Simulation summary

1. TbY2Pd (Pnma), (110) surface: DFT-r2SCAN surface energy γ 1.13 J m-2